Simulation summary

With GGA-PBE, we obtain for monoclinic NiCo3Te4 in P2/m, monoclinic a mean distance d_avg of the 8 nearest atoms from the Ni site of 2.658 angstrom.